First-principles data

- LaYGa2O6 [C2/c]: r2SCAN atomic volume 13.0 Å^3/atom
- ZnInGeN3 [Pna2_1]: r2SCAN atomic volume 12.7 Å^3/atom
- V3Fe5Zn2 [R-3m]: r2SCAN atomic volume 12.7 Å^3/atom
- Mn2SbAs [P-6m2]: r2SCAN atomic volume 19.6 Å^3/atom
- WMoO5 [P-1]: r2SCAN+rVV10 atomic volume 11.4 Å^3/atom
- RbCeHgO3 [C2/m]: r2SCAN atomic volume 19.5 Å^3/atom
- Pd3Te2 [Ia-3d]: r2SCAN atomic volume 22.1 Å^3/atom
- MgZn2GaN3 [R3m]: r2SCAN atomic volume 11.7 Å^3/atom
- Mn9Fe [C2/m]: r2SCAN atomic volume 14.1 Å^3/atom
- Mn2Rh2S5 [P3m1]: r2SCAN+rVV10 atomic volume 17.4 Å^3/atom
- CrWO4 [P-42_1m]: r2SCAN+U atomic volume 10.7 Å^3/atom
- VPd6Ga [P4/mmm]: r2SCAN atomic volume 14.6 Å^3/atom